First-principles data

Task: estimate the r²SCAN+rVV10 result for Ge(111) on top of BaMg2Sb2(0001).
Answer: ideal work of separation 1.07 J m⁻², d_min (film–substrate) 2.69 Å and interface dipole (ID) 0.933 eV

Q: What does r²SCAN+rVV10 give for BaHfN2(001) on top of BeTe(110)?
A: The ideal work of separation is 0.307 J m⁻², the d_min (film–substrate) is 3.62 Å and the interface dipole (ID) is -1.39 eV.

Task: estimate the r²SCAN+rVV10 result for TiGe2(010) on top of PbS(111) (remark: this method failed a lab check: work of separation).
Answer: ideal work of separation 0.428 J m⁻²

Q: What does r²SCAN+rVV10 give for MgO(100) on top of InGaSb2(100) [zincblende (110)], coincidence cell 2?
A: The ideal work of separation is 0.275 J m⁻², the d_min (film–substrate) is 3.30 Å and the interface dipole (ID) is -0.180 eV.

Q: What does r²SCAN+rVV10 give for P63/mcm Sc5Si3(0001) on P-3m1 La2O3(0001) (remark: this method failed a lab check: work of separation)?
A: The ideal work of separation is 1.50 J m⁻².

Q: What does r²SCAN+rVV10 give for Fm-3m LaS(100) on Cmcm YGe3(001)?
A: The ideal work of separation is 1.45 J m⁻², the d_min (film–substrate) is 2.96 Å and the ΔΦ (LaS relative to YGe3) is -2.07 eV.

Q: What does r²SCAN+rVV10 give for Cr3C(011) on top of cubic ZnS(110) (remark: this method failed a lab check: work of separation)?
A: The ideal work of separation is 2.50 J m⁻².

Q: What does r²SCAN+rVV10 give for Pt(100) on top of ZrCoBi(100) (remark: this method failed a lab check: work of separation)?
A: The ideal work of separation is 4.12 J m⁻².